Simulation summary

When SrIn6Sn in Cmmm is calculated with r2SCAN meta-GGA, the volume is 27.6 Å³/atom.
We ran r2SCAN meta-GGA on CaLaIr4Ga4 in P4/mmm and found that its formation energy is -0.73 eV/atom.
We ran r2SCAN meta-GGA on Cr5MnSi2 in P-4m2 and found that its mean Bader charge (Cr) is 0.35 e, its mean Bader charge (Mn) is 0.04 e and its mean Bader charge (Si) is -0.89 e.
We ran r²SCAN+U shifted to the HSE06 gap on Ti3O5F in P-1 and found that its refractive index at 589 nm (at 58° from c) is 2.28, its refractive index at 589 nm (at 33° from c) is 2.41 and its refractive index at 589 nm (at 30° from b) is 2.85.
We ran r2SCAN meta-GGA on Y5Zn4Al in P4/mmm and found that its elastic constant (C11) is 102 GPa, its elastic constant (C12) is 44.6 GPa, its elastic constant (C13) is 50.3 GPa, its elastic constant (C33) is 99.5 GPa, its elastic constant (C44) is 55.5 GPa and its elastic constant (C66) is 54.0 GPa.
We ran r2SCAN meta-GGA on CrTiVS4 in Cm and found that its elastic constant (C46) is 7.6 GPa.
We ran r2SCAN meta-GGA on BaMgRhGa2 in P4/mmm and found that its volume is 23.5 Å³/atom.
When Sr4Au2N in I4/mmm is calculated with r2SCAN meta-GGA, the nearest neighbours (Sr–N) is 2.55 Å and the nearest neighbours (Sr–Au) is 3.18 Å.
When Sc3Zr2In4 in C2/m is calculated with r2SCAN meta-GGA, the shear modulus is 33.8 GPa, the Young's modulus is 88.9 GPa, the Poisson ratio is 0.32, the density is 6.35 g/cm³, the hydrostatic bulk modulus is 80.3 GPa and the universal anisotropy index is 5.9.
When Sm2ThS5 in Pnma is calculated with r2SCAN meta-GGA, the shear modulus is 40.7 GPa, the Young's modulus is 104 GPa, the Poisson ratio is 0.28, the density is 6.23 g/cm³, the hydrostatic bulk modulus is 76.7 GPa and the universal anisotropy index is 0.11.
We ran r²SCAN+U+rVV10 on KHgMnCl5 in C2/c and found that its largest spin moment within a sphere is 4.32 μB.
We ran r²SCAN+rVV10 on C14H16FeN2O6 in P2_1/c and found that its hole mass (along a) is 3.3 m_e, its hole mass (normal to the ab plane) is 31 m_e and its hole mass (along b) is 38 m_e.